Computed values

[r2SCAN on HSE06 geometries] 2H-aluminum nitride, Pd(Al), charge +2, spin 1/2, about Cs symmetry, nucleus: Al with 4 N at 1.86 to 1.95 Å, 3.21 Å from the atom with the most spin, mean of 2 alike: quadrupole coupling constant C_Q(²⁷Al) = 6.57 MHz, Voronoi spin population of the atom = 0.005 electrons
[PBEsol on HSE06 geometries] α-alumina, F(O)-Ca(Al), charge +1, spin 1/2, about C1 symmetry, nucleus: Al with 6 O at 1.83 to 1.98 Å, 3.28 Å from the atom with the most spin: quadrupole coupling constant C_Q(²⁷Al) = 3.49 MHz, Voronoi spin population of the atom = -0.001 electrons
[DD-PBE0 on HSE06 geometries] beta-Ga2O3 (space group C2/m), Al on Ga's site next to Mg on Ga's site, charge +1, spin 1, on the Ga site with 6 O at a mean 2.00 Å and the Ga site with 6 O at a mean 2.00 Å, about C1 symmetry, nucleus: Al with 6 O at 1.88 to 2.00 Å, part of the defect, 4.9 Å from the atom with the most spin: quadrupole coupling constant C_Q(²⁷Al) = 4.75 MHz, Voronoi spin population of the atom = -0.007 electrons